Computed values

SevenNet-0 (machine-learned potential) gives Cu2InSn [#59] (remark: without LO-TO splitting) a highest zone-center phonon of 218 cm⁻¹.